DFT results

## Ba2AuCuAs2 (space group P-6m2)
DFT-r2SCAN results
density of states within about 0.4 eV of the Fermi level: 0.136 states/eV per atom

## La2PAs (space group P4/mmm), neutral P interstitial, 32-atom cell, from the pure elements
PET-OMat-S (machine-learned potential) results
defect formation energy: 1.26 eV

## ZnTiSiO5 (space group Cc), aluminum at the silicon position, on 1 of 4 sublattice sites
DFT-PBEsol results
substitution energy: 2.47 eV

## magnesium chromium telluride (MgCr2Te4) (space group I4_1/amd), titanium at the chromium position, on 1 of 8 sublattice sites
DFT-PBEsol results
remark: doubtful: the moment doesn't fit the electron count, so bands are partly filled on this k-mesh
net spin moment of the cell: 21.89 μB
largest spin moment on one atom: 3.147 μB

## intermetallic Ca3La4(101) (space group I4/mmm), slab thickness = 3.7 Å
DFT-r2SCAN results
mean distance to the nearest neighbour: 3.489 Å
shortest distance between two atoms: 3.380 Å

## strontium calcium zinc sulfide (SrCaZnS3) (space group Cmcm)
TASK results
computed band gap: 3.73 eV

## hafnium zirconium selenide (HfZrSe3) (space group R-3)
SG4 results
remark: doubtful: it includes the strain energy of another functional's geometry
energy of mixing from Hf2Se3 and Zr2Se3 in the R-3 structure: 1.820 meV/atom

## intermetallic NiCu6Ru2 (space group Immm)
DFT-r2SCAN results
volume: 12.0 Å³/atom

## magnesium cadmium zinc oxide (Mg2CdZn5O8) (space group R3m), neutral cadmium interstitial, 48-atom cell, μi = μi(pure element)
PET-OMat-S (machine-learned potential) results
defect formation energy: 3.39 eV

## Mg3ZnS3Te (space group Pmm2)
SevenNet-0 (machine-learned potential) results
volume: 24.7 Å³/atom

## AuCu3-type YbSn3(111), slab thickness = 10.7 Å
DFT-PBEsol results
work function: 3.87 eV

## intermetallic Y5CuIn4 (space group P4/mmm)
DFT-r2SCAN results
volume: 25.3 Å³/atom